We ran DFT-HSE06 on a Mg_{In} center in bixbyite diindium trioxide (remark: shallow levels aren't counted) and found that its q_min (most negative stable charge) is -1 e.
We ran r²SCAN+rVV10 with HSE06 band edges on a Coᵢ center in 2H-tungsten(IV) selenide (P6₃/mmc) and found that its zero-phonon transition energy for hole capture by the q = 0 defect is 0.77 eV, its lattice reorganization energy λ (h⁺ capture, initial q = 0) is 0.17 eV, its mean phonon energy Eph for capture of a hole by the 0 charge state is 29 meV, its S (Huang–Rhys, lower bound) for h⁺ capture at q = 0 is 6.0, its classical nonradiative hole-trapping barrier (defect charge 0 before capture) is 0.51 eV and its vertical emission energy for radiative hole capture by the 0 state is 0.60 eV.
We ran DFT-r2SCAN on a (011)-oriented surface of ordered W₀.₇₅Mo₀.₂₅ (P2/m) (top layer W, then W and W) and found that its work function φ is 4.45 eV.
When a (100)-oriented surface of Bi₅Nb₃O₁₅ (Pnc2) (top layer half a plane of Bi, then O, from the bulk band edges) is calculated with DFT-HSE06, the IP is 6.04 eV.